Formula, Space group, System, Functional, Remark, Result
wurtzite GaN, P63mc, "Ti on Ga's site, charge +1, no free-carrier scattering, 1e20 defects/cm³", HSE06 (partly with r2SCAN force constants) + T-matrix and Boltzmann transport, "the same calculation in r2SCAN missed its lab check on dopants that give free carriers; the defect's scattering is probably a little low; from a small supercell, whose images affect the defect strongly", average inverse relaxation time for phonon-defect scattering at 1 THz (force-constant change ΔK only) 0.022 ns⁻¹; average inverse relaxation time for phonon-defect scattering at 1.5 THz (force-constant change ΔK only) 0.11 ns⁻¹; average inverse relaxation time for phonon-defect scattering at 2 THz (force-constant change ΔK only) 0.32 ns⁻¹; average inverse relaxation time for phonon-defect scattering at 3 THz (force-constant change ΔK only) 1.4 ns⁻¹; average inverse relaxation time for phonon-defect scattering at 4 THz (force-constant change ΔK only) 3.5 ns⁻¹; average inverse relaxation time for phonon-defect scattering at 6 THz (force-constant change ΔK only) 12 ns⁻¹
monoclinic HfO2, P21/c, "Co on Hf's site, net spin 4 μB at charge -1 and 3 μB at charge -2", DD-r2SCAN, the host also self-traps holes; such values missed their lab check, "vertical PL energy, valence band hole captured by the defect at q = -2 1.55 eV; Franck-Condon photoionization energy for hole release from charge -1 3.59 eV"
an isolated pair of neutral In and I atoms, -, "lowest electronic state found, head-on collision, by centre-of-mass energy", scalar-relativistic CCSD(T), not checked against measurements, r_min at 1 eV 2.055 Å; r_min at 3 eV 1.970 Å; r_min at 10 eV 1.788 Å; r_min at 30 eV 1.546 Å; r_min at 100 eV 1.252 Å; r_min at 300 eV 1.002 Å
"dried amorphous SiO2, with strained, exposed Si and 1.4 free OH per nm²", -, "C atom (bonded to 3 H and C; 2.2 Å above the adsorbate-free surface's top heavy atom) of intact adsorbed iPrOH, coverage 0.69 per nm²", r2SCAN on r2SCAN+rVV10 geometries, "one small patch, and a learned potential made the glass; the surface is metastable, as it has a lower form; at best metastable, as a reacted form is lower", "Bader charge on C in the ground state 0.07 e; final-state partial charge on C from Bader analysis, including the charge of the core hole -1.10 e; Bader electrons gained by the adsorbate upon core-hole creation (overestimates the charge transfer) 0.07"
otherwise H-terminated Si(001)-(2×1), -, "reaction Cl* + H* → HCl(g) (recombinative desorption; both atoms leave one Ge atom) with both atoms from the first of two neighbouring top atoms that aren't dimerised (GeH-Cl and GeH-H), lateral cell area of 2.36 nm²", ωB97M-V//r2SCAN+rVV10, not checked against measurements, "reaction energy to the separated products 1.60 eV; ΔE(ads. products), pre-desorption reaction energy 1.39 eV; desorption energy of the gas-phase product 0.20 eV"
the transition state of the gas-phase silylation Si(OCH3)4 + Si2H6 → CH3OSi(OCH3)(SiH3)OCH3 + SiH3OCH3, -, singlet path, ωB97X-D3(BJ), -, imaginary frequency magnitude 150 cm-1; length of the additional Si–Si bond between the two reactants 2.90 Å; MBO(Si–Si) for the extra bond between the two reactants 0.15; Hirshfeld charge of the first reactant fragment 0.17 e
"Si0.5Ge0.5(100), with OH on each dimer's Si and H on its Ge, on alternate sides of the row", -, "reaction OH* + BuSH → SBu* + H2O (BuSH = butanethiol), at a gas pressure of 10 Pa, in a 1.22 nm² simulation cell", transition-state theory on optB88-vdW//r2SCAN+rVV10, r2SCAN+rVV10 missed its lab check on sticking probabilities; one random arrangement of the alloy; with estimated vibrations, activation energy for reaction out of the adsorbed state from the Arrhenius equation at 250 °C 1.34 eV; log10 of the forward rate constant from the adsorbed state (s⁻¹) at 250 °C -1.3; log10(k_rev/s⁻¹) at 250 °C 1.5; decadic logarithm of the reaction probability per incident molecule at 250 °C -12.2
Pt5InAs, "P4/mmm, #123", relaxed using the r2SCAN functional, r2SCAN meta-GGA, -, "(ρ₀λ)_a, constant mean free path 48.7 ×10⁻¹⁶ Ω m²; c-axis ρ₀λ figure of merit in the constant-mean-free-path approximation 31.9 ×10⁻¹⁶ Ω m²; ρλ product (constant mean free path, from the direction-averaged conductivity) 41.4 ×10⁻¹⁶ Ω m²"